Q: What does PET-OMat-S (machine-learned potential) give for RuIrW2O10 in Cm?
A: The volume is 13.5 Å³ per atom.

Q: What does PET-OMat-S (machine-learned potential) give for Ag2In3 in P-3m1?
A: The shear modulus (Hill average) is 5.61 GPa, the Young's modulus (Hill average) is 16.26 GPa, the elastic constant C11 is 58.86 GPa, the elastic constant C12 is 51.00 GPa, the elastic constant C13 is 42.67 GPa and the elastic constant C33 is 84.59 GPa.

Q: What does DFT-PBEsol give for the (10-10) surface plane of ZrVN2 in R-3m (3.6 Å thick film)?
A: The surface energy is 2.18 J/m².

Task: estimate the hybrid DFT (HSE06) result for the (11-20) surface of CdZnO2 in R3m (3.4 Å film).
Answer: computed band gap 2.92 eV

Q: What does DFT-PBE give for C substituting for N (site 1 of 4) in Nb3Mo3N4 in P4mm (12.5% C)?
A: The density of states within about 0.4 eV of the Fermi level is 0.396 states/eV per atom.

Q: What does DFT-PBEsol give for the (001) surface plane of alpha-tellurium dioxide in P4_12_12 (9.3 Å thick film)?
A: The ionization potential is 5.30 eV.

Task: estimate the RPBE result for magnesium metagermanate in C2/m.
Answer: mean electron effective mass 0.34 electron masses

Task: estimate the SevenNet-l3i5 (machine-learned potential) result for a tin atom occupying a niobium lattice site (Sn_Nb) in TiNbCo4 in F-43m (1-in-4 replacement).
Answer: substitution energy 0.25 eV

Task: estimate the DFT-PBEsol result for a gallium atom occupying a mercury lattice site (Ga_Hg) in CsCl-type CaHg in Pm-3m (1-in-16 replacement).
Answer: density of states within about 0.4 eV of the Fermi level 0.593 states/eV per atom

Task: estimate the HSE06@PBE result for LiBiSeTe in Pmn2_1.
Answer: computed smallest direct gap 1.531 eV

Q: What does PBE+D3 give for Zn2SSe in R3m?
A: The computed widest gap near the Fermi level is 1.498 eV and the computed gap between filled and empty levels is 1.498 eV.

In experiments on In2O3 (R-3c), the formation enthalpy is -925.92 kJ/mol (α, 298 K).
Q: What does rev-vdW-DF2 give for corundum-type indium oxide (remark: doubtful: it includes the strain energy of another functional's geometry)?
A: The formation energy is -1.73 eV per atom.